## orthorhombic AgVO₈I₂ (Pccn, #56)
BLYP results
remark: it relaxed far from the starting structure
volume: 16.5 Å³/atom

## kagome Bi₅Ti₃Cs
r2SCAN results
bulk modulus: 26 GPa

## tetragonal Mg₃SrSiN₄ (I4₁/a, #88)
PBEsol results
calculated band gap: 2.53 eV
expt.: optical gap 3.9 eV (tetragonal, UCr4C4-type)

## sphalerite ZnSe
HSEsol results
lattice constant a: 5.635 Å
expt.: a = 5.67 Å (cubic)